Relaxed structures from a DFT study of Sn on Ga's site at the As core of the Frank partial of vacancy type in GaAs (F-43m)

They can include metastable forms and reference structures, such as a clean host or a free molecule. Learned potentials proposed many of the starting structures, and made any amorphous part.

The defect in the dipole's cell (As308Ga307Sn, charge +1), relaxed in r2SCAN:
616
Lattice="21.3215 -21.2769 -1.8854 20.0624 21.2769 1.9412 0 0 16.0337" pbc="T T T"
As 23.966 -11.873 0.049
Ga 26.283 -11.039 0.027
As 26.29 -8.583 0.031
Ga 28.536 -7.614 0.005
As 33.068 -7.45 0.031
Ga 7.863 -6.649 0.042
As 28.513 -5.207 0.02
Ga 24.009 -4.544 0.04
As 7.908 -4.178 0.031
Ga 30.555 -3.88 0.033
As 35.279 -3.733 0.049
Ga 10.274 -3.64 -0.034
Ga 3.349 -2.962 0.029
As 24.103 -2.11 0.038
Ga 29.542 -1.698 0.034
Ga 26.365 -1.225 0.021
As 3.49 -0.475 0.042
As 37.708 -0.355 0.048
As 19.103 -18.342 0.09
Ga 21.488 -17.578 0.093
As 21.58 -15.116 0.072
Ga 23.934 -14.335 0.06
Ga 16.943 -14.101 0.076
As 17 -11.636 0.069
Ga 19.344 -10.948 0.064
Ga 12.43 -10.407 0.076
As 19.378 -8.498 0.061
As 12.445 -7.951 0.088
Ga 21.699 -7.753 0.051
Ga 14.812 -7.391 0.058
Ga 35.275 -6.258 0.051
As 21.709 -5.309 0.051
As 14.846 -4.956 0.059
Ga 17.193 -4.329 0.065
Ga 37.638 -2.85 0.055
As 17.246 -1.909 0.086
Ga 19.562 -1.173 0.067
Ga 12.681 -0.618 0.098
Ga 14.955 2.131 0.218
As 12.603 1.714 0.923
Ga 9.472 7.568 1.789
As 7.359 6.183 1.941
As 14.102 7.683 1.936
As 9.535 10.027 1.873
Ga 11.687 11.342 1.912
Ga 27.451 -14.284 2.039
As 27.471 -11.786 2.038
Ga 29.682 -10.619 2.011
As 29.76 -8.159 2.028
Ga 25.149 -7.766 2.039
Ga 31.892 -6.779 2.039
As 25.151 -5.316 2.04
Ga 27.411 -4.388 2.025
As 31.888 -4.272 2.039
As 4.497 -3.842 2.033
Ga 6.884 -3.188 2.038
Ga 34.055 -2.933 2.047
As 27.728 -1.957 2.029
Ga 22.997 -1.249 2.046
As 7.155 -0.674 2.035
As 34.065 -0.306 2.04
Ga 4.799 0.309 2.023
Ga 31.873 0.993 2.029
As 22.99 1.178 2.042
Ga 25.298 1.953 2.031
As 4.954 2.814 2.015
As 32.156 3.475 2.02
Ga 34.54 4.031 2.023
As 25.303 4.36 2.022
As 18.54 4.526 2.04
Ga 27.648 4.926 2.019
Ga 20.831 5.305 2.023
As 34.65 6.517 2.012
As 27.726 7.359 2.004
As 20.848 7.743 1.993
Ga 30.104 7.862 2.007
Ga 23.164 8.48 1.996
Ga 16.355 8.599 1.967
As 30.124 10.319 1.998
As 23.188 10.922 1.982
As 16.313 11.036 1.952
Ga 25.528 11.6 1.988
Ga 18.62 11.871 1.965
As 25.56 14.048 1.977
As 18.638 14.325 1.955
Ga 20.978 15.104 1.966
As 21.041 17.564 1.958
As 22.673 -18.407 2.103
Ga 17.935 -17.49 2.093
As 25.114 -15.146 2.067
As 18.06 -15.011 2.08
Ga 20.42 -14.276 2.077
As 20.477 -11.813 2.067
As 13.547 -11.337 2.07
Ga 22.812 -11.043 2.056
Ga 15.898 -10.717 2.072
As 22.84 -8.586 2.052
As 15.922 -8.266 2.072
As 8.958 -7.57 2.054
Ga 18.269 -7.623 2.066
Ga 11.308 -6.972 2.063
As 18.295 -5.186 2.069
As 11.321 -4.485 2.069
Ga 20.609 -4.454 2.058
Ga 13.729 -4.119 2.064
As 20.69 -2.017 2.059
As 13.706 -1.717 2.074
Ga 16.087 -1.079 2.077
Ga 38.948 0.455 2.051
As 16.253 1.316 2.087
Ga 18.525 2.097 2.059
Ga 7.345 3.614 2.05
Ga 14.051 5.299 2.149
As 11.634 4.801 2.729
As 12.739 1.511 3.412
As 10.842 6.945 3.7
Ga 12.912 8.313 3.922
As 12.893 10.736 3.928
As 15.149 14.257 3.944
As 17.502 17.601 3.948
As 19.966 20.877 3.949
Ga 26.271 -11.038 4.045
As 26.281 -8.58 4.046
As 12.448 -7.939 4.044
Ga 28.513 -7.582 4.026
As 33.072 -7.459 4.044
As 28.499 -5.185 4.037
Ga 24.014 -4.546 4.048
Ga 30.553 -3.877 4.04
As 35.279 -3.733 4.049
Ga 3.349 -2.964 4.03
Ga 29.541 -1.697 4.016
Ga 26.369 -1.231 4.044
As 3.496 -0.478 4.003
Ga 1.156 0.396 3.997
As 30.533 0.499 4.038
Ga 35.357 0.516 4.036
As 26.399 1.15 4.044
Ga 21.864 2.019 4.046
Ga 15.056 2.115 4.028
As 35.616 3.047 4.031
Ga 3.737 3.655 4.002
As 28.737 4.117 4.042
As 21.918 4.453 4.035
Ga 31.124 4.478 4.037
Ga 24.225 5.192 4.041
As 31.211 6.936 4.017
Ga 33.574 7.48 4.019
As 24.274 7.622 4.001
As 17.448 7.785 3.99
Ga 26.614 8.274 3.987
Ga 19.745 8.59 3.999
As 26.642 10.708 3.986
As 19.751 11.037 3.976
Ga 29.017 11.246 3.999
Ga 15.138 11.784 3.955
Ga 22.078 11.796 3.984
As 22.118 14.252 3.973
Ga 24.471 14.962 3.983
Ga 17.468 15.133 3.957
Ga 19.87 18.4 3.957
As 19.104 -18.343 4.102
Ga 21.488 -17.581 4.108
As 21.578 -15.118 4.085
Ga 23.931 -14.338 4.075
Ga 16.942 -14.106 4.082
As 23.959 -11.875 4.063
As 17 -11.641 4.074
Ga 19.345 -10.949 4.071
Ga 12.437 -10.395 4.059
As 19.38 -8.5 4.068
Ga 21.702 -7.755 4.059
Ga 14.812 -7.372 4.081
Ga 7.858 -6.645 4.06
Ga 35.275 -6.258 4.058
As 21.712 -5.31 4.06
As 14.838 -4.933 4.09
Ga 17.19 -4.326 4.073
As 7.897 -4.172 4.066
Ga 37.637 -2.849 4.063
As 24.105 -2.113 4.052
As 17.248 -1.906 4.063
Ga 19.563 -1.167 4.053
Ga 12.7 -0.796 4.13
As 37.707 -0.353 4.053
As 19.563 1.264 4.087
As 8.537 2.602 4.058
As 15.198 4.506 4.103
Ga 17.458 5.355 4.051
Ga 10.265 -3.652 4.175
Ga 8.242 0.093 4.152
Ga 10.995 3.056 4.319
As 10.348 -1.23 4.814
Ga 28.613 1.827 4.799
Ga 9.532 7.361 5.814
As 9.59 9.896 5.836
As 7.34 6.153 5.905
As 14.001 7.531 5.944
Ga 11.684 11.325 5.931
As 27.484 -11.8 6.037
Ga 29.708 -10.656 5.964
As 29.771 -8.182 6.006
Ga 31.889 -6.774 6.04
Ga 27.41 -4.38 6.046
As 31.887 -4.264 6.046
As 4.465 -3.852 6.042
As 27.746 -1.952 6.046
As 34.125 -0.336 6.048
Ga 4.66 0.337 6.031
Ga 31.932 0.871 6.039
As 22.944 1.167 6.049
Ga 25.224 1.912 6.038
As 4.944 2.821 6.002
As 32.153 3.411 6.029
Ga 7.36 3.606 6.029
Ga 34.525 4.021 6.034
As 25.345 4.341 6.027
Ga 27.674 5.061 6.024
Ga 20.822 5.295 6.043
As 34.648 6.509 6.025
As 27.712 7.458 6.012
As 20.863 7.736 5.999
Ga 30.108 7.881 6.014
Ga 16.26 8.523 5.984
Ga 23.175 8.482 6.004
As 30.133 10.335 6.007
As 23.191 10.922 5.99
As 16.285 10.984 5.963
Ga 25.535 11.582 5.997
Ga 18.596 11.846 5.976
As 25.561 14.035 5.99
As 18.627 14.308 5.964
Ga 20.969 15.095 5.973
As 21.039 17.558 5.963
As 22.686 -18.406 6.114
Ga 17.932 -17.488 6.102
As 25.13 -15.147 6.076
As 18.057 -15.009 6.089
Ga 20.416 -14.274 6.086
Ga 27.482 -14.304 6.051
As 20.475 -11.811 6.077
As 13.536 -11.317 6.077
Ga 22.808 -11.04 6.067
Ga 15.896 -10.729 6.078
As 22.838 -8.583 6.064
As 15.923 -8.284 6.074
Ga 25.147 -7.761 6.052
As 8.973 -7.577 6.061
Ga 18.267 -7.627 6.073
Ga 11.357 -7.096 6.076
As 25.151 -5.312 6.054
As 18.29 -5.192 6.075
As 11.409 -4.667 6.082
Ga 20.604 -4.46 6.064
Ga 13.744 -4.015 6.096
Ga 6.831 -3.175 6.066
Ga 34.07 -2.948 6.054
As 20.661 -2.025 6.066
As 13.858 -1.569 6.133
Ga 22.974 -1.26 6.054
Ga 16.208 -1.037 6.084
As 6.918 -0.641 6.087
Ga 38.956 0.453 6.059
As 16.066 1.367 6.13
Ga 18.398 2.11 6.077
As 18.522 4.535 6.073
Ga 13.912 5.086 6.078
As 12.113 3.444 6.417
As 10.382 -1.192 7.34
Ga 28.612 1.829 7.272
As 10.699 6.875 7.846
Ga 12.831 8.211 7.937
As 12.874 10.669 7.936
Ga 26.283 -11.038 8.047
Ga 28.536 -7.614 8.027
As 33.068 -7.451 8.048
As 28.512 -5.207 8.04
As 7.914 -4.175 8.048
Ga 10.276 -3.623 7.984
Ga 3.35 -2.958 8.047
Ga 26.365 -1.225 8.038
Ga 8.335 0.201 7.962
Ga 1.156 0.398 8.035
As 30.532 0.499 8.038
As 26.398 1.155 8.034
As 8.583 2.826 8.045
As 35.615 3.044 8.038
Ga 3.759 3.655 8.006
As 28.735 4.123 8.012
As 21.931 4.449 8.04
Ga 31.124 4.479 8.018
Ga 24.234 5.191 8.015
As 31.211 6.937 8.017
Ga 33.571 7.494 8.023
As 24.273 7.621 8.013
As 17.454 7.783 7.982
Ga 26.613 8.272 8.033
Ga 19.749 8.586 7.992
As 26.64 10.705 8.012
As 19.752 11.033 7.981
Ga 29.012 11.243 8.01
Ga 15.113 11.762 7.957
Ga 22.077 11.792 7.99
As 15.141 14.246 7.952
As 22.11 14.246 7.98
Ga 24.46 14.954 7.987
Ga 17.463 15.129 7.964
As 17.502 17.6 7.955
Ga 19.875 18.402 7.965
As 19.991 20.88 7.957
As 19.102 -18.342 8.107
Ga 21.487 -17.578 8.109
As 21.579 -15.116 8.089
Ga 23.934 -14.335 8.077
Ga 16.944 -14.1 8.093
As 23.966 -11.873 8.067
As 16.999 -11.635 8.086
Ga 19.344 -10.947 8.081
Ga 12.43 -10.406 8.093
As 26.29 -8.582 8.05
As 19.377 -8.497 8.078
As 12.446 -7.95 8.104
Ga 21.699 -7.753 8.069
Ga 14.813 -7.391 8.074
Ga 7.865 -6.646 8.059
Ga 35.273 -6.259 8.068
As 21.708 -5.308 8.069
As 14.846 -4.958 8.074
Ga 24.009 -4.544 8.057
Ga 17.192 -4.329 8.081
Ga 30.554 -3.88 8.053
As 35.279 -3.734 8.066
Ga 37.637 -2.85 8.072
As 24.102 -2.11 8.056
As 17.246 -1.91 8.103
Ga 29.542 -1.698 8.053
Ga 19.562 -1.173 8.083
Ga 12.706 -0.603 8.099
As 3.493 -0.472 8.059
As 37.708 -0.355 8.065
Ga 35.358 0.514 8.061
As 19.57 1.258 8.052
Ga 21.869 2.016 8.055
As 15.125 4.519 8.115
Ga 17.4 5.355 8.078
Ga 14.969 2.114 8.227
Ga 10.708 4.378 8.162
As 12.611 1.733 8.852
Ga 9.465 7.575 9.807
As 14.097 7.658 9.937
As 9.531 10.031 9.893
Ga 11.683 11.341 9.928
Ga 27.453 -14.286 10.05
Ga 29.685 -10.624 10.034
Ga 27.41 -4.387 10.044
As 4.502 -3.837 10.048
Ga 6.891 -3.173 10.048
As 27.727 -1.956 10.047
As 7.17 -0.657 10.035
Ga 4.808 0.315 10.036
Ga 31.872 0.993 10.046
Ga 25.297 1.953 10.049
As 4.962 2.818 10.025
As 32.156 3.475 10.037
Ga 7.361 3.614 10.024
Ga 34.54 4.031 10.04
As 25.303 4.36 10.04
Ga 27.648 4.926 10.037
Ga 20.837 5.305 10.04
As 7.355 6.187 9.955
As 34.65 6.517 10.029
As 27.726 7.359 10.021
As 20.851 7.744 10.009
Ga 30.104 7.861 10.024
Ga 23.165 8.481 10.013
Ga 16.344 8.59 9.978
As 30.125 10.318 10.015
As 23.189 10.924 9.999
As 16.309 11.029 9.966
Ga 25.529 11.602 10.005
Ga 18.616 11.868 9.98
As 25.562 14.05 9.994
As 18.637 14.323 9.971
Ga 20.977 15.104 9.982
As 21.042 17.564 9.975
As 22.675 -18.407 10.118
Ga 17.935 -17.49 10.11
As 25.115 -15.146 10.085
As 18.06 -15.011 10.097
Ga 20.42 -14.275 10.094
As 20.477 -11.813 10.084
As 27.472 -11.787 10.058
As 13.547 -11.337 10.086
Ga 22.811 -11.043 10.073
Ga 15.897 -10.715 10.09
As 22.839 -8.585 10.07
As 15.921 -8.264 10.09
As 29.761 -8.162 10.05
Ga 25.148 -7.766 10.057
As 8.959 -7.571 10.07
Ga 18.268 -7.621 10.083
Ga 11.308 -6.969 10.079
Ga 31.893 -6.781 10.057
As 25.151 -5.316 10.058
As 18.293 -5.184 10.087
As 11.323 -4.483 10.083
Ga 20.607 -4.453 10.076
As 31.888 -4.273 10.057
Ga 13.732 -4.117 10.08
Ga 34.055 -2.933 10.064
As 20.687 -2.016 10.078
As 13.706 -1.721 10.086
Ga 22.995 -1.249 10.064
Ga 16.084 -1.078 10.095
As 34.064 -0.306 10.057
Ga 38.947 0.455 10.067
As 22.988 1.178 10.062
As 16.261 1.314 10.106
Ga 18.529 2.094 10.077
As 18.55 4.524 10.054
Ga 14.006 5.266 10.134
As 11.577 4.756 10.53
As 12.749 1.49 11.369
As 10.853 6.883 11.675
Ga 12.897 8.289 11.913
As 12.892 10.718 11.938
Ga 28.513 -7.583 12.045
Ga 3.349 -2.963 12.043
Ga 29.541 -1.696 12.033
As 3.496 -0.478 12.014
Ga 1.157 0.396 12.011
Ga 15.042 2.112 12.037
As 8.542 2.602 12.048
As 35.616 3.047 12.048
Ga 3.739 3.654 12.008
As 31.211 6.936 12.034
Ga 33.574 7.48 12.036
As 24.274 7.622 12.018
As 17.446 7.784 12
Ga 26.614 8.274 12.004
Ga 19.743 8.59 12.013
As 26.643 10.708 12.003
As 19.751 11.037 11.991
Ga 29.017 11.245 12.016
Ga 15.134 11.777 11.967
Ga 22.079 11.797 12
As 15.148 14.252 11.959
As 22.12 14.253 11.989
Ga 24.473 14.966 11.999
Ga 17.467 15.131 11.973
As 17.501 17.599 11.965
Ga 19.869 18.399 11.974
As 19.966 20.876 11.964
As 19.105 -18.343 12.118
Ga 21.49 -17.582 12.123
As 21.578 -15.119 12.102
Ga 23.932 -14.339 12.091
Ga 16.942 -14.106 12.099
As 23.959 -11.876 12.08
As 16.999 -11.64 12.091
Ga 26.271 -11.039 12.062
Ga 19.344 -10.949 12.088
Ga 12.437 -10.395 12.075
As 26.281 -8.58 12.064
As 19.378 -8.499 12.085
As 12.448 -7.94 12.059
Ga 21.701 -7.755 12.076
As 33.075 -7.466 12.059
Ga 14.811 -7.37 12.1
Ga 7.857 -6.645 12.073
Ga 35.276 -6.26 12.073
As 21.711 -5.31 12.077
As 28.499 -5.185 12.055
As 14.836 -4.93 12.109
Ga 24.012 -4.545 12.065
Ga 17.187 -4.324 12.093
As 7.898 -4.172 12.075
Ga 30.553 -3.877 12.058
As 35.28 -3.735 12.065
Ga 37.637 -2.849 12.079
As 24.103 -2.112 12.069
As 17.242 -1.903 12.084
Ga 19.558 -1.166 12.073
Ga 26.367 -1.23 12.062
Ga 12.705 -0.789 12.145
As 37.707 -0.353 12.07
As 30.533 0.499 12.055
Ga 35.357 0.515 12.053
As 26.398 1.15 12.062
As 19.56 1.265 12.11
Ga 21.861 2.019 12.067
As 28.737 4.117 12.06
As 15.194 4.506 12.085
As 21.917 4.453 12.054
Ga 31.124 4.478 12.054
Ga 24.224 5.192 12.06
Ga 17.453 5.354 12.054
Ga 10.265 -3.651 12.188
Ga 8.244 0.094 12.16
Ga 11.005 3.071 12.182
As 10.35 -1.229 12.827
Ga 28.613 1.827 12.816
Ga 9.561 7.322 13.797
As 7.348 6.149 13.92
As 13.999 7.544 13.949
As 9.602 9.871 13.851
Ga 11.688 11.316 13.94
Ga 29.714 -10.668 13.973
As 29.774 -8.191 14.02
Ga 4.653 0.331 14.045
As 4.942 2.816 14.012
As 32.153 3.411 14.046
Ga 7.352 3.609 13.999
As 25.344 4.341 14.045
Ga 27.674 5.061 14.041
As 34.648 6.509 14.042
As 27.712 7.458 14.029
As 20.86 7.735 14.015
Ga 30.107 7.881 14.031
Ga 16.263 8.525 13.994
Ga 23.173 8.481 14.02
As 30.133 10.334 14.023
As 23.189 10.922 14.006
As 16.286 10.985 13.977
Ga 25.534 11.582 14.013
Ga 18.597 11.846 13.991
As 25.561 14.035 14.006
As 18.627 14.308 13.98
Ga 20.969 15.095 13.988
As 21.04 17.558 13.978
As 22.689 -18.406 14.131
Ga 17.932 -17.489 14.118
As 25.133 -15.147 14.093
As 18.057 -15.01 14.106
Ga 20.416 -14.275 14.102
Ga 27.486 -14.309 14.066
As 20.474 -11.812 14.093
As 27.488 -11.805 14.053
As 13.536 -11.317 14.093
Ga 22.807 -11.041 14.083
Ga 15.896 -10.729 14.095
As 22.838 -8.583 14.08
As 15.923 -8.283 14.092
Ga 25.146 -7.761 14.068
As 8.972 -7.577 14.077
Ga 18.266 -7.627 14.091
Ga 11.357 -7.099 14.091
Ga 31.891 -6.778 14.054
As 25.151 -5.312 14.07
As 18.29 -5.192 14.092
As 11.409 -4.67 14.095
Ga 20.603 -4.46 14.081
Ga 27.409 -4.378 14.062
As 31.888 -4.267 14.062
Ga 13.742 -4.011 14.116
As 4.461 -3.857 14.057
Ga 6.826 -3.189 14.074
Ga 34.07 -2.949 14.07
As 20.66 -2.025 14.083
As 27.746 -1.951 14.061
Ga 22.973 -1.26 14.071
Ga 16.202 -1.031 14.106
As 6.906 -0.658 14.084
As 34.125 -0.337 14.065
Ga 38.956 0.453 14.076
Ga 31.932 0.871 14.056
As 22.944 1.167 14.067
Ga 25.223 1.913 14.056
Ga 18.387 2.111 14.097
Ga 34.525 4.021 14.051
As 18.509 4.537 14.086
Ga 13.939 5.107 14.062
Ga 20.813 5.294 14.059
As 13.849 -1.56 14.158
As 16.047 1.373 14.15
As 12.221 3.358 14.245
Ga 28.614 1.829 15.289
As 10.372 -1.208 15.353
As 10.726 6.886 15.863
Ga 8.302 0.118 15.981
Ga 3.762 3.655 16.021
As 28.736 4.123 16.029
Ga 31.125 4.479 16.035
Ga 24.23 5.191 16.032
As 31.211 6.938 16.034
Ga 33.571 7.494 16.04
As 24.272 7.621 16.03
As 17.449 7.784 15.999
Ga 12.858 8.226 15.956
Ga 26.612 8.271 16.05
Ga 19.747 8.585 16.009
As 12.88 10.679 15.952
As 26.639 10.704 16.029
As 19.75 11.032 15.997
Ga 29.011 11.243 16.026
Ga 15.12 11.768 15.974
Ga 22.075 11.79 16.007
As 15.144 14.25 15.968
As 22.108 14.244 15.997
Ga 24.457 14.95 16.003
Ga 17.465 15.131 15.98
As 17.503 17.601 15.972
Ga 19.876 18.402 15.981
As 19.991 20.88 15.972
Ga 1.154 0.398 16.051
As 30.532 0.499 16.054
Ga 35.358 0.513 16.078
As 26.4 1.155 16.05
As 19.566 1.259 16.068
Ga 21.866 2.016 16.072
As 8.471 2.741 16.063
As 35.616 3.044 16.055
As 15.102 4.533 16.133
As 21.926 4.45 16.056
Ga 17.392 5.356 16.094
Sn 10.801 4.181 16.25
